PdPt4Au (space group P4/mmm, no. 123) was studied in r2SCAN, where its plasma frequency equals 6.15 eV, its rms Fermi velocity equals 4.17 ×10⁵ m/s, its resistivity times mean free path equals 6.67 ×10⁻¹⁶ Ω m², its lowest plasma frequency equals 5.46 eV, its highest plasma frequency equals 6.47 eV and its resistivity times mean free path along best axis equals 5.96 ×10⁻¹⁶ Ω m².

Ta6MoFe (space group I4/mmm, no. 139) was studied in r2SCAN, where its plasma frequency equals 5.02 eV, its rms Fermi velocity equals 4.84 ×10⁵ m/s, its resistivity times mean free path equals 10.2 ×10⁻¹⁶ Ω m², its lowest plasma frequency equals 3.73 eV, its highest plasma frequency equals 5.56 eV and its resistivity times mean free path along best axis equals 8.36 ×10⁻¹⁶ Ω m².

Within r2SCAN, SrPd2ZnGa (space group I-4m2, no. 119) is found to have a plasma frequency of 5.41 eV, a rms Fermi velocity of 7.63 ×10⁵ m/s, a resistivity times mean free path of 13.5 ×10⁻¹⁶ Ω m², a lowest plasma frequency of 3.92 eV, a highest plasma frequency of 6.01 eV and a resistivity times mean free path along best axis of 11.2 ×10⁻¹⁶ Ω m².

Ba2ZnTaO6 (space group Fm-3m, no. 225) was studied in r2SCAN, where its plasma frequency equals 2.36 eV, its rms Fermi velocity equals 2.41 ×10⁵ m/s, its resistivity times mean free path equals 24.9 ×10⁻¹⁶ Ω m² and its spin polarisation of current equals -99 %.

SrMg2Si (space group P4/nmm) was studied in r2SCAN, where its plasma frequency equals 2.97 eV, its rms Fermi velocity equals 7.79 ×10⁵ m/s, its resistivity times mean free path equals 44.0 ×10⁻¹⁶ Ω m², its lowest plasma frequency equals 0.84 eV, its highest plasma frequency equals 3.59 eV and its resistivity times mean free path along best axis equals 30.1 ×10⁻¹⁶ Ω m².

NbVSi4 (space group P2, no. 3) was studied in r2SCAN, where its plasma frequency equals 2.85 eV, its rms Fermi velocity equals 3.14 ×10⁵ m/s, its resistivity times mean free path equals 21.9 ×10⁻¹⁶ Ω m², its lowest plasma frequency equals 2.42 eV, its highest plasma frequency equals 3.48 eV and its resistivity times mean free path along best axis equals 20.5 ×10⁻¹⁶ Ω m².

Within r2SCAN, Y2ZrGa9 (space group P4/mmm, no. 123) is found to have a plasma frequency of 5.49 eV, a rms Fermi velocity of 8.07 ×10⁵ m/s, a resistivity times mean free path of 14.5 ×10⁻¹⁶ Ω m², a lowest plasma frequency of 5.32 eV, a highest plasma frequency of 5.56 eV and a resistivity times mean free path along best axis of 14.1 ×10⁻¹⁶ Ω m².

Within r2SCAN, Sc3AsN (space group Cmcm) is found to have a plasma frequency of 2.47 eV, a rms Fermi velocity of 2.45 ×10⁵ m/s, a resistivity times mean free path of 20.7 ×10⁻¹⁶ Ω m², a lowest plasma frequency of 1.96 eV, a highest plasma frequency of 3.12 eV and a resistivity times mean free path along best axis of 13.3 ×10⁻¹⁶ Ω m².

AlGe (space group Cm, no. 8) was studied in r2SCAN, where its plasma frequency equals 6.14 eV, its rms Fermi velocity equals 11.5 ×10⁵ m/s, its resistivity times mean free path equals 17.4 ×10⁻¹⁶ Ω m², its lowest plasma frequency equals 2.20 eV, its highest plasma frequency equals 9.88 eV and its resistivity times mean free path along best axis equals 7.68 ×10⁻¹⁶ Ω m².

Rb2Na(CO3)2 (space group R-3m, no. 166) was studied in r2SCAN, where its plasma frequency equals 0.75 eV, its rms Fermi velocity equals 0.65 ×10⁵ m/s, its resistivity times mean free path equals 59.7 ×10⁻¹⁶ Ω m², its lowest plasma frequency equals 0.40 eV, its highest plasma frequency equals 0.88 eV and its resistivity times mean free path along best axis equals 44.3 ×10⁻¹⁶ Ω m².

Gd2CoGa8 (space group P4/mmm, no. 123) was studied in r2SCAN, where its plasma frequency equals 4.34 eV, its rms Fermi velocity equals 6.08 ×10⁵ m/s, its resistivity times mean free path equals 16.8 ×10⁻¹⁶ Ω m², its lowest plasma frequency equals 2.79 eV, its highest plasma frequency equals 4.94 eV and its resistivity times mean free path along best axis equals 13.3 ×10⁻¹⁶ Ω m².

Within r2SCAN, ordered Hf0.5Zr2.5In2 (space group P4/mmm, no. 123) is found to have a plasma frequency of 4.10 eV, a rms Fermi velocity of 4.61 ×10⁵ m/s, a resistivity times mean free path of 14.3 ×10⁻¹⁶ Ω m², a lowest plasma frequency of 2.42 eV, a highest plasma frequency of 4.72 eV and a resistivity times mean free path along best axis of 10.9 ×10⁻¹⁶ Ω m².